DFT results

An N atom (in C16H41N4Nb; bonded to 2 C and Nb) of reacted Nb(NtBu)(NEt2)3 (turned into C16H41N4Nb (with H2 from the slab, on O)) on silanol-terminated SiO2 (α-cristobalite, (101) face) with 4.9 single ≡Si–OH sites per nm² (adsorbed at a surface density of 0.61 × 10¹⁴ per cm²) was studied in HSE06 ΔSCF on r2SCAN+rVV10 geometries (remark: its lab check passed, but had no case like this; other products may be lower), where its nitrogen 1s ionisation energy referred to the adsorbate-free surface's vacuum level after calibration against a single measured line equals 403.88 eV.
An O atom (bonded to 1 In, 1 Ga and 1 Zn; 2.46 Å from the defect) at an O vacancy (charge +2; the missing O was bonded to 1 In, 1 Ga and 1 Zn; nearest metals Zn at 1.7 Å, In at 2.1 Å, Ga at 2.9 Å, Zn at 3.2 Å and Zn at 3.5 Å) in a-InGaZnO4 obtained at a quenching rate of 270 K ps⁻¹ was studied in r2SCAN (remark: not checked against measurements; a learned potential made the glass; includes a lasting rearrangement of the glass; without the cell's charged background, about 0.2 eV higher per unit of positive charge; with the core hole its sign may differ), where its O 1s binding energy shift without final-state effects, relative to the O average in the defect-free film equals 0.43 eV and its O 1s binding energy shift without final-state effects, relative to the same atom in the absence of the defect equals 0.80 eV.
Within transition-state theory on HSE06-D3(BJ)//r2SCAN+rVV10, the reaction O-H* + Ta(NMe2)5 → O-Ta(NMe2)4* + HNMe2 (Ta(NMe2)5 = pentakis(dimethylamido)tantalum) on a-HfO2 (6.7 OH/nm²) (1.19 nm² supercell, gas pressure 10 Pa) (remark: r2SCAN+rVV10 missed its lab check on sticking probabilities; a lower, reacted state exists; an upper limit; no saddle was found; one patch of a glass that a learned potential made) is found to have a log₁₀ of the net reaction rate per surface site (s⁻¹) at 150 °C, side reactions ignored of 4.1, a log₁₀ of the net reaction rate per surface site (s⁻¹) at 250 °C, side reactions ignored of 4.1, a log₁₀ of the net reaction rate per surface site (s⁻¹) at 350 °C, side reactions ignored of 4.0 and a log₁₀ of the net reaction rate per surface site (s⁻¹) at 450 °C, side reactions ignored of 4.0.
the reaction cymene* → cyclo[C(C(CH3)2)CHCHC(CH3)CHCH]* + H* on Ru(0001) (cymene: p-cymene) was studied in harmonic transition-state theory on r2SCAN+rVV10//rev-vdW-DF2 (remark: the same calculation in rev-vdW-DF2 missed its lab check on barriers), where its log10(k1/s⁻¹), forward step, T = 200 °C equals 12.5, its log10(k1/s⁻¹), forward step, T = 300 °C equals 12.6, its log10(k1/s⁻¹), forward step, T = 400 °C equals 12.6, its log10 of the reverse rate constant in s⁻¹ at 300 °C, per site at unit coverages equals 5.6 and its base-10 logarithm of the reactive sticking coefficient at 300 °C equals 0.0.